Computed values

Within r2SCAN meta-GGA, CuAu-ordered GaAs0.5Sb0.5 in P-4m2 is found to have a cell volume per atom of 26 Å^3/atom.